DFT results

gas-phase DEA reaction CHFClI + e⁻ → CHClI⁻ + F; CCSD(T)//ωB97X-D3(BJ) (remark: not checked against measurements); thermochemical threshold at 0 K 2.81 eV
gas-phase reaction As(iPr)3 → AsH(iPr)2 + propene; transition-state theory on CCSD(T)//PBE0-D3(BJ) (remark: not checked against measurements); lg(k∞/s⁻¹) at T = 200 °C -14.9; lg(k∞/s⁻¹) at T = 300 °C -9.9; lg(k∞/s⁻¹) at T = 400 °C -6.4
Rh(acac) + SiH2Cl2 → Rh(SiH2Cl)(acac)Cl (oxidative addition, gas phase), acac: acetylacetonate; PBE0-D3(BJ)//ωB97X-D3(BJ) (remark: the same calculation in ωB97M-V missed its lab check on activation energies; a ground state's spin is unsure); enthalpy of the singlet transition state for step 2 of 2 relative to the separated reactants at 298 K -153.3 kJ/mol
BH2N(CH3)2 adsorbed on the Mo (321) facet; rev-vdW-DF2 (remark: this method missed its lab check on binding energies); Gibbs free energy change on adsorption (harmonic) at 200 °C and 10 Pa -1.03 eV; Gibbs free energy change on adsorption (harmonic) at 300 °C and 10 Pa -0.76 eV; Gibbs free energy change on adsorption (harmonic) at 400 °C and 10 Pa -0.49 eV